DFT-PBE predicts that the (111) face of auricupride (Cu3Au) (8.8 Å film) has an E_vac − E_F of 4.82 eV. DFT-PBE gives the (110) face of L10 NiZn (7.7 Å film) an E_vac − E_F of 4.48 eV.